Computed values

## lithium orthoniobate in I4/mmm, (100) facet, d<sub>slab</sub> = 4.1 Å
GGA-PBEsol results
ionization energy: 5.9 eV

## Mg<sub>4</sub>Ta<sub>3</sub>MnN<sub>8</sub> in R-3m, P<sub>N</sub> (next to 3 Mg and 3 Ta), 1 in every 16 substituted
r²SCAN results
lattice constant a: 6.248 Å
lattice constant c: 15.45 Å
mean distance from the doped site to its 6 nearest neighbours: 2.355 Å
change in volume per atom: 4.786 %

## cobalt metagermanate in C2/c, (001) facet, d<sub>slab</sub> = 9.9 Å
GGA-PBEsol results
largest spin moment on one atom: 2.515 μB

## ordered In<sub>0.8</sub>Ga<sub>0.2</sub>P in I-4, neutral H<sub>i</sub>, 30-site supercell
r²SCAN results
largest shift of a host atom: 0.499 Å